Crystal	Space group	Case	Theory	Result
TaN	P-6m2	WC-type structure, in shear on (10-10) along [0001], other stresses relaxed	RPBE	τ_true(γ = 1.4%) 3.12 GPa; τ_true(γ = 3.5%) 7.72 GPa; τ_true(γ = 7%) 14.9 GPa; τ_true(γ = 10.5%) 20.6 GPa; τ_true(γ = 12.2%) 22.5 GPa; τ_true(γ = 14%) 23.4 GPa
AlN	P6_3mc	wurtzite structure, in shear on (11-22) along [11-2-3], other stresses relaxed	r²SCAN	τ_true(γ = 15.8%) 13.4 GPa; τ_true(γ = 17.5%) 10.4 GPa
Si	Fd-3m	ordered alloy with Te substituting for 1 of 16 Si atoms, neutral Si15Te cell of symmetry F-43m, in shear on (111) along [11-2], other stresses relaxed	r²SCAN	τ_true(γ = 17.5%) 3.84 GPa; τ_true(γ = 21%) 4.49 GPa; τ_true(γ = 24.5%) 5.24 GPa; τ_true(γ = 28%) 6.04 GPa; τ_true(γ = 31.5%) 6.74 GPa; τ_true(γ = 35%) 7.17 GPa
GaN	P63mc	wurtzite structure, in shear on (0001) along [1-100], other stresses relaxed	RPBE	τ_true(γ = 1.4%) 1.22 GPa; τ_true(γ = 3.5%) 3.03 GPa; τ_true(γ = 7%) 5.96 GPa; τ_true(γ = 10.5%) 8.70 GPa; τ_true(γ = 14%) 11.2 GPa; τ_true(γ = 17.5%) 13.4 GPa